DFT results

crystal, space group, system, functional, remark, result
LaMgGeSi, I41/amd, interstitial N, r2SCAN, -, E_b of one added N atom 1.74 eV; change in cell volume induced by one extra nitrogen atom 3.2 Å3; N-induced change in net cell magnetic moment (one atom added) 0.00 μ_B
tetragonal Ba2Nb5O9, "P4/mmm, #123", interstitial N, r2SCAN, -, E_b of one added N atom 0.73 eV; change in cell volume induced by one extra nitrogen atom 5.9 Å3; N-induced change in net cell magnetic moment (one atom added) 0.75 μ_B
θ-TaN, "P-6m2, #187", interstitial N, r2SCAN, -, E_b of one added N atom -4.14 eV; change in cell volume induced by one extra nitrogen atom 11.8 Å3; N-induced change in net cell magnetic moment (one atom added) 0.00 μ_B
Pt2Ga2Al, P-3m1, interstitial N, r2SCAN, -, E_b of one added N atom -2.04 eV; change in cell volume induced by one extra nitrogen atom 11.1 Å3; N-induced change in net cell magnetic moment (one atom added) 0.00 μ_B
tetragonal ZrNi2Si2, "I4/mmm, #139", interstitial N, r2SCAN, -, E_b of one added N atom -0.72 eV; change in cell volume induced by one extra nitrogen atom 9.0 Å3; N-induced change in net cell magnetic moment (one atom added) 0.00 μ_B
monoclinic Fe5Al, "C2/m, #12", interstitial N, r2SCAN, -, E_b of one added N atom 0.12 eV; change in cell volume induced by one extra nitrogen atom 5.3 Å3; N-induced change in net cell magnetic moment (one atom added) -1.31 μ_B
Gd2W4O15, P21/c, interstitial N, r2SCAN, with one O atom pushed out of its site, E_b of one added N atom -3.57 eV; change in cell volume induced by one extra nitrogen atom 7.6 Å3
FeCo7, Fm-3m, interstitial N, r2SCAN, -, E_b of one added N atom -0.88 eV; change in cell volume induced by one extra nitrogen atom 6.1 Å3; N-induced change in net cell magnetic moment (one atom added) -0.68 μ_B
hexagonal ScTaN2, "P63/mmc, #194", interstitial N, r2SCAN, -, E_b of one added N atom -3.81 eV; change in cell volume induced by one extra nitrogen atom 11.9 Å3; N-induced change in net cell magnetic moment (one atom added) 0.00 μ_B
cubic MnCo7, "Fm-3m, #225", interstitial N, r2SCAN, -, E_b of one added N atom -0.53 eV; change in cell volume induced by one extra nitrogen atom 6.2 Å3; N-induced change in net cell magnetic moment (one atom added) -1.2 μ_B
GeAsTe2, P4/mmm, interstitial N, r2SCAN+rVV10, -, E_b of one added N atom -1.18 eV; change in cell volume induced by one extra nitrogen atom 89.5 Å3; N-induced change in net cell magnetic moment (one atom added) 0.00 μ_B
tetragonal ZrNbAl6, "P4/mmm, #123", interstitial N, r2SCAN, -, E_b of one added N atom 0.11 eV; change in cell volume induced by one extra nitrogen atom 5.0 Å3; N-induced change in net cell magnetic moment (one atom added) 0.00 μ_B